Calculated properties

Calculations on KBiRu₂O₆ (space group Imm2, no. 44) (ε = -4.5% along [001], all other strain components zero) with vdW-DF-C09 yield a theoretical band gap of 0.00 eV.